First-principles data

Task: estimate the SevenNet-l3i5 (machine-learned potential) result for NbWSi4 in C2/m.
Answer: volume 14.3 Å³/atom

Q: What does LDA give for a sheet of BP in P6_3/mmc (5 layers)?
A: The cleavage energy E_cl is 0.20 J/m^2.

Task: estimate the BLYP result for a neutral Li vacancy (site 3 of 3) in layered Li2MnO3 in C2/m (36-atom cell, from the pure elements) (remark: doubtful: it includes the strain energy of another functional's geometry).
Answer: defect formation energy 4.24 eV

Q: What does r2SCAN give for Fe2P-type Pd2Si?
A: The density of states N(E) averaged over approximately E_F ± 0.4 eV is 0.207 states/eV per atom.

Task: estimate the PBE result for the (110) O4SiTi surface in I4_1md (6.6 Å film).
Answer: theoretical lowest direct bandgap 2.104 eV

Task: estimate the r2SCAN result for a Bi dopant on a Sn site (Bi_Sn) in ordered Sn0.25Si0.75C in P-43m (1 in 8).
Answer: a-axis lattice constant 4.533 Å, mean distance between the dopant and its 4 nearest neighbours 2.158 Å and change in average atomic volume 0.488 %

Q: What does PET-OMAD-S (machine-learned potential) give for the (11-20) surface of ZrTaC2 in R-3m (6.4 Å film)?
A: The surface formation energy is 3.52 J/m^2.

Task: estimate the PBE result for O6Si2Ti in C222.
Answer: a-axis lattice constant 5.179 Å, unit cell dimension b 9.487 Å, unit-cell edge length c 5.855 Å, D_calc 2.309 g/cm^3, average nearest-neighbor distance ⟨d_NN⟩ 1.650 Å and mean Si–neighbor distance (4 nearest neighbors) 1.630 Å